Crystal	Symmetry	Theory	Remark	Effective mass of electrons [m0]
orthorhombic germanium selenide	-	LDA	doubtful: it relaxed to a cell whose proportions differ from the given one's by over 8%	0.17
Ce$_{2}$SnO$_{6}$	P$\bar{3}$m1	optB88-vdW	-	2.28